First-principles data

BLYP predicts that a 2D form of Fe₂STe (uniaxially strained in-plane by +4.8%, normal to a shortest lattice vector, remaining dimensions unchanged) (remark: doubtful) has a work function φ of 4.2 eV. PBE gives a sheet of GeSSe (remark: doubtful) a work function φ of 5.6 eV. PBEsol gives a 2D form of CoMnBr₄ a work function φ of 5.7 eV. PBEsol predicts that a 2D form of ReSSe has a work function φ of 4.2 eV. PBE predicts that a 2D form of ZrSeTe (remark: doubtful) has a work function φ of 4.9 eV. optB86b-vdW predicts that a 2D form of MoVS₄ (uniaxially strained in-plane by -1%, normal to a shortest lattice vector) has a work function φ of 6.1 eV. LDA predicts that a 2D form of Ga₂Se₂Te (at the lattice parameters of Sb₂Se₂Te) (remark: doubtful) has a work function φ of 6.1 eV. PBE predicts that a 2D form of Au₂Te₂Se has a work function φ of 4.2 eV. PBE predicts that a 2D form of NbSSe (remark: doubtful) has a work function φ of 5.8 eV. PBE predicts that a 2D form of CuClBr (at the lattice parameters of NiClBr) (remark: doubtful) has a work function φ of 6.0 eV. PBEsol predicts that a 2D form of HfSnS₂Se₂ (uniaxially strained in-plane by -1%, normal to a shortest lattice vector) (remark: doubtful) has a work function φ of 5.9 eV. vdW-DF-cx gives a 2D form of Cu₂Sb₂Se₅ (biaxial in-plane strain ε = +1%) a work function φ of 5.1 eV. PBE gives a 2D form of W₂NbS₅Se (remark: doubtful) a work function φ of 5.5 eV. r²SCAN predicts that a 2D form of FeI₂ has a work function φ of 5.1 eV. r²SCAN gives a 2D form of TaSe₂ a work function φ of 5.5 eV. r2SCAN+SOC gives a 2D form of In₂Te₃ a work function φ of 5.5 eV. PBEsol gives a sheet of AlVSe4 (+0.75% biaxial strain in its plane) a work function φ of 5.5 eV. PBEsol predicts that a sheet of Zr2Sn2SSe7 (-1.2% uniaxial strain in its plane, at right angles to a shortest lattice vector) has a work function φ of 5.8 eV. PBE predicts that a 2D form of C (uniaxially strained in-plane by -2%, normal to a shortest lattice vector) has a work function φ of 4.3 eV. PBE gives a 2D form of VSnSe₄ (uniaxially strained by +2% along a shortest lattice vector) a work function φ of 5.4 eV. r²SCAN predicts that a 2D form of Re₂SSe₃ (remark: doubtful) has a work function φ of 4.3 eV. PBE predicts that a 2D form of GaSb (remark: doubtful) has a work function φ of 5.0 eV. revPBE predicts that a sheet of Nb2ReMoS8 has a work function φ of 5.8 eV. PBE predicts that a 2D form of GaAs (remark: doubtful) has a work function φ of 5.2 eV. PBEsol predicts that a 2D form of NbMoSe₄ has a work function φ of 5.6 eV. r²SCAN gives a 2D form of GeSc₂Se₂Te₂ (biaxial in-plane strain ε = +1%) (remark: doubtful) a work function φ of 5.2 eV. PBEsol predicts that a 2D form of TiMoSeTe₃ (remark: doubtful) has a work function φ of 5.1 eV. PBE gives a sheet of SbNbSe4 a work function φ of 5.3 eV. PBEsol predicts that a 2D form of LaZrBr₂ (biaxial in-plane strain ε = +2.4%) (remark: doubtful) has a work function φ of 4.3 eV. r²SCAN predicts that a 2D form of Ta₃TiSe₈ has a work function φ of 5.0 eV. PBEsol predicts that a sheet of Ta2SiS2 has a work function φ of 5.1 eV. LDA predicts that a 2D form of VOCl (biaxial in-plane strain ε = -2.4%) has a work function φ of 5.2 eV.